Computed values

Q: What does optB86b-vdW give for the (10-10) face of rhombohedral InBiSe₂ (R-3m, rhombohedral) (11.0 Å thick layer)?
A: The electron affinity (EA) is 4.20 eV.